Ag4SnSb in P4/mmm, (110) surface plane, thickness t = 5.2 Å | GGA-PBEsol | specific surface energy 0.52 J m⁻²